Calculated properties

Crystal & System & Theory & Remark & Result \\
\hline
gas-phase dissociative electron attachment e⁻ + Ti(NH2)(NMe2) → Ti(NH2)⁻ + NMe2 & - & ωB97M-V//ωB97X-D3(BJ) & not checked against measurements; a structure keeps a stray imaginary mode & thermodynamic threshold energy at 0 K 2.74 eV \\
Si(100)-(2×1), with one H on each dimer atom & band of the bend of SiH bonded to three Si (2 modes per cell) at the reacting site before the step Si-H* + HfCl4 → Si-Cl* + HfHCl3, 1.2 nm² cell & DFT (PBEsol) & not checked against measurements; rough, from few k-points & integrated IR absorption intensity per cell, summed over both in-plane polarisations 580 km/mol \\
atomic I adsorbed on Al-terminated θ-CuAl2(001) precovered with 10.9 Al per nm² & 1.46 nm² cell & rev-vdW-DF2 & - & q$_{ads}$ (Bader) -0.71 e; adsorption-induced work function change -0.01 eV; ω$_{max}$ of the adsorbate (harmonic) 110 1/cm \\
reaction Si(CH3)(OCH(CH2N(CH3)2)(CH3))* → dmap* + SiCH3* on Ni(111) & dmap: 1-dimethylamino-2-propoxide & harmonic transition-state theory on RPBE//rev-vdW-DF2 & - & log10(k$_1$/s⁻¹), forward step, T = 200 °C 2.4; log10(k$_1$/s⁻¹), forward step, T = 300 °C 4.3; log10(k$_1$/s⁻¹), forward step, T = 400 °C 5.6; lg(k$_{rev}$/s⁻¹) at 300 °C, site-normalised, unit coverages 4.9 \\
gas-phase reaction MgBr → Mg + Br & - & a collision-limit estimate on ωB97M(2)//PBE0-D3(BJ) & not checked against measurements & upper bound on log10(k∞/s⁻¹) at 200 °C -14.1; upper bound on log10(k∞/s⁻¹) at 300 °C -9.2; upper bound on log10(k∞/s⁻¹) at 400 °C -5.8 \\
a-InGaZnO$_4$ cooled at a rate of 270 × 10¹² K/s & In atom (bonded to 6 O; 3.97 Å from the defect) at an O vacancy holding one H (charge -1; as H on metal; the missing O was bonded to 2 In and 2 Ga; nearest metals Ga at 1.8 Å, Ga at 2.3 Å, In at 2.5 Å, Zn at 3.4 Å and In at 3.5 Å) & HSE06 on r2SCAN geometries & such values missed their lab check, which had only other elements; a learned potential made the glass; the structure isn't a minimum in HSE06; it may ionize in a larger cell; metals trap two of the electrons, and in HSE06 such forms are almost never as stable as charge +1; includes a lasting rearrangement of the glass & C_Q(¹¹⁵In) 249 MHz \\
a-HfO$_2$ (6.7 OH/nm²) & reaction AlMe2(OiPr) → AlMe(OiPr)* + Me* (AlMe2(OiPr) = isopropoxodimethylaluminium), 1.19 nm² cell & optB88-vdW//r2SCAN+rVV10 & r2SCAN+rVV10 missed its lab check on barriers; includes a rearrangement of the surface; one patch of a glass that a learned potential made & transition-state energy relative to the adsorbed state 0.91 eV \\
2H-WS$_2$ (P63/mmc) with 6.25% of the S atoms replaced by P (2.3×10²¹ cm⁻³) & bulk layered crystal, periodic array of neutral dopants, at the undoped r2SCAN+rVV10 lattice, no spin-orbit coupling & r2SCAN on r2SCAN+rVV10 geometries & the same calculation in HSE06 missed its lab check & calculated host band gap change from the same number of free holes alone (jellium countercharge, no dopant atoms) 0.021 eV; hole optical mass in the jellium-doped pure host at equal carrier density 0.862 m_e; unscreened free-carrier plasma energy of the dopant-free host under p-type jellium doping to the same carrier concentration 1.92 eV \\
amorphous ternary oxide containing gallium and zinc in a mole ratio of 1 to 1 & O atom (neighbours Ga at 1.93 Å (which has 4 O), Ga at 1.97 Å (5 O), Zn at 2.04 Å (5 O), Zn at 2.04 Å (4 O); 2.94 Å from the defect) at an O vacancy holding one H (charge +1; as H on metal; the missing O was bonded to 2 Ga and 2 Zn; nearest metals Zn at 1.8 Å, Zn at 2.0 Å, Ga at 2.5 Å, Zn at 3.0 Å and Ga at 3.0 Å) & LAK on r2SCAN geometries & such values missed their lab check; a learned potential made the glass & C_Q (e²qQ/h) of ¹⁷O -2.81 MHz; asymmetry η$_Q$ of the quadrupole coupling tensor 0.80 \\
N vacancy near the interface of a Si$_3$N$_4$ layer on the polar faces of GaN & 6.0 Å into the GaN from interface 2, the N face, (000-1), of GaN against Si3N4, at a site bonded to 4 Ga & HSE06 hybrid DFT & one site in one model; this method missed its lab check & isotropic 69Ga hyperfine parameter at the most spin-polarized atom in charge state 0 868.0 MHz \\
single Pt atom adsorbed on Cu(100) & unreacted with the surface & DFT (PBEsol) & the same calculation in r2SCAN+rVV10 missed its lab check; the program warned about an electronic state & E$_b$ = E$_{slab}$ + E$_{atom}$ − E$_{slab}$+atom 5.59 eV \\
bare Ru(0001) surface & ordered monolayer of the phosphonic acid C12H24F3O3P (R-PO(OH)2 → RPO3H* + ½ H2, R = 12,12,12-trifluorododecyl), 3.97 molecules per nm², 1 per cell & optB88-vdW on rev-vdW-DF2 geometries & this kind of calculation missed its lab check; such changes were mostly too negative; noisy by about 0.05 eV & Φ$_{coated}$ − Φ$_{uncoated}$ -1.46 eV \\